{"formula": "gas-phase reaction Te(NEtMe)2 → TeH(NEtMe) + MeN=CHMe", "xc": "ωB97M(2)//PBE0-D3(BJ)", "remark": "not checked against measurements", "reaction enthalpy at 298 K [kJ/mol]": 52.7}
{"formula": "MgO", "sg": "Fm-3m", "case": "P on O's site, charge 0, spin 1/2, about D3d symmetry, nucleus: O with 6 Mg at 2.06 to 2.15 Å, 3.08 Å from the atom with the most spin, mean of 6 alike", "xc": "DD-PBE0 on HSE06 geometries", "isotropic ¹⁷O hyperfine constant A_iso [MHz]": 2.39, "anisotropic ¹⁷O hyperfine coupling constant b (A∥ = a + 2b) [MHz]": -0.08, "eQV_zz/h at the ¹⁷O nucleus [MHz]": 1.17, "atomic spin population (Voronoi partitioning) [electrons]": -0.002}
{"formula": "a-InGaZnO (In:Ga:Zn = 2:1:1)", "case": "Zn atom (with a share of the trapped electrons; neighbours O at 1.94 and 2.07 Å; H at 1.77 Å; nearest metal In at 2.56 Å; 1.47 Å from the defect) at an O vacancy holding one H (charge -1; as H on metal; the missing O was bonded to 2 In and 2 Zn; nearest metals Zn at 1.5 Å, Zn at 2.1 Å, In at 2.5 Å, In at 2.5 Å and In at 2.9 Å)", "xc": "LAK on r2SCAN geometries", "remark": "such values missed their lab check; a learned potential made the glass; it may ionize in a larger cell; metals trap two of the electrons, and in HSE06 such forms are almost never as stable as charge +1; includes a lasting rearrangement of the glass", "⁶⁷Zn NQCC (C_Q) [MHz]": -22.1, "asymmetry ηQ of the quadrupole coupling tensor": 0.31}
{"formula": "reactant complex of the gas-phase ligand exchange Ni(tmeda)Cl2 + AlH(CH3)2 → NiH(tmeda)Cl + Al(CH3)2Cl", "case": "triplet; tmeda: tetramethylethylenediamine", "xc": "ωB97X-D3(BJ)", "distance between the Ni and Cl atoms whose bond is broken in the reaction [Å]": 2.28, "Mayer bond order of the reaction's scissile Ni–Cl bond": 0.65, "distance between the Al and H atoms whose bond is broken in the reaction [Å]": 1.62, "Mayer bond order of the reaction's scissile Al–H bond": 0.84, "r(Ni–H) for the bond made in the reaction [Å]": 3.89, "Ni–H Mayer BO (bond made in the reaction)": 0.00}
{"formula": "zinc-blende SiGe", "sg": "F-43m", "case": "interstitial F, an ordered alloy, charge 0, spin 1/2, about Cs symmetry, nucleus: Si with 4 Ge at 2.38 to 2.40 Å, 5.51 Å from the atom with the most spin", "xc": "HSE06", "remark": "this charge is never the stable one; the isotropic part lacks core polarization", "isotropic HFCC of ²⁹Si [MHz]": -34.8, "anisotropic HF interaction constant b for ²⁹Si (defined by A∥ = a + 2b) [MHz]": -2.54}
{"formula": "ordered Ge0.25Si0.75", "sg": "P-4m2", "case": "Ag substituting for Ge, ordered alloy", "xc": "r2SCAN", "remark": "this charge state isn't settled", "r_min(Ag–Si), charge state q = +1 [Å]": 2.46, "displacement of Ag from the lattice site in charge state +1 [Å]": 0.04, "r_min(Ag–Si), charge state q = -1 [Å]": 2.40, "displacement of Ag from the lattice site in charge state -1 [Å]": 0.06}
{"formula": "TaN", "sg": "P-6m2", "case": "WC structure, under uniaxial tensile stress along [2-1-10]", "xc": "r2SCAN", "lateral strain in the [0001] direction at 1% elongation [%]": -0.1, "lateral strain in the [0001] direction at 2.5% elongation [%]": -0.3, "lateral strain in the [0001] direction at 5% elongation [%]": -0.6, "lateral strain in the [0001] direction at 7.5% elongation [%]": -0.8, "lateral strain in the [0001] direction at 10% elongation [%]": -1.1, "lateral strain in the [0001] direction at 12.5% elongation [%]": -1.3}
{"formula": "(101)-oriented anatase-phase TiO2 with HCl adsorbed on its previously bare surface at an areal density of 5.2 nm⁻²", "case": "simulation cell with a 1.16 nm² cross-section parallel to the surface", "xc": "r2SCAN+rVV10", "mean Bader charge before modification of surface Ti bonded to 1 Cl of the added atoms [e]": 2.30, "mean net atomic charge (Bader) after modification, surface Ti with 1 added Cl neighbors [e]": 2.33, "mean d(Ti–O) of intact back bonds, pre-modification, surface Ti receiving 1 added Cl [Å]": 1.912, "final mean length of surviving Ti–O back bonds at surface Ti coordinated by 1 added Cl [Å]": 1.963}